DFT results

Formula  Space group  Method  Remark  Volume [Å³ per atom]
Al₅NiTi  No. 123  EAM (force field)  doubtful: it relaxed to a cell whose proportions differ from the given one's by over 8%  17.3
Ga₄NbTiV₄  No. 83  PET-MAD-S 1.6 (machine-learned potential)  -  14.7
Bi₃Sc₆Te₂S  No. 12  HSE  -  24.6
IrMnBaAs₂  No. 119  SevenNet-0 (machine-learned potential)  not the ground state  21.9
Ba3SrO8  Immm  HSE  -  16.0
NiTa₈  No. 139  EAM (force field)  -  17.3
AlPdNi₅Ta  No. 123  PET-OMat-S (machine-learned potential)  -  12.4
Cu₂Ag₂Ru₃  No. 2  HSE  -  14.3
RuPS  No. 14  HSE  -  14.7
CaMg2AsSb  P3m1  HSE  -  25.9
HfNb₂TaO₈  No. 47  SevenNet-0 (machine-learned potential)  -  12.4
half-Heusler BiPdHo  -  BEEF-vdW  -  26.9
BiSn₂Cu₃  No. 194  GGA-PBEsol  -  19.2
AlCu₇  No. 166  GGA-PBEsol  -  11.8
TaTe₄I  No. 2  HSE06+D3  -  32.6
Pt₂Nb₃Ta₃  No. 155  GGA-PBEsol  -  16.9